* amorphous oxide of Ga and Zn in the atomic ratio 1:1, O atom (bonded to 1 Ga and 2 Zn; 2.97 Å from the defect) at interstitial H (charge -1; as H on metal; nearest metals Zn at 1.7 Å, Zn at 1.7 Å, Ga at 2.6 Å, Ga at 3.0 Å and Zn at 3.4 Å): r2SCAN meta-GGA (remark: such values missed their lab check; a learned potential made the glass; the structure isn't a minimum in HSE06; usually not the lowest form at this charge) C_Q(¹⁷O) 5.34 MHz, quadrupolar asymmetry parameter ηQ 0.51
* bare Ru(0001) surface, band of the C-C stretch of CH3 bonded to C (the lower in wavenumber of 2 such; one mode per cell) at the reacting site after the step AlMe2(OiPr) → AlMe(OiPr)* + Me*, 1.0 nm² cell: DFT (PBEsol) (remark: the product may have lower forms) ⟨d⟩ of the stretching bonds 1.514 Å